First-principles data

Task: estimate the r2SCAN result for Li3Y2USe6 (C2/m).
Answer: μ_U 2.67 Bohr magnetons

Q: What does r2SCAN give for LaNiPt2 (R-3m)?
A: The μ_Pt is 0.08 Bohr magnetons.